{"compound": "CaSi3Ge", "space_group": "Fmm2", "method": "vdW-DF-cx", "density of states within about 0.2 eV of the Fermi level [states/eV per atom]": 0.342}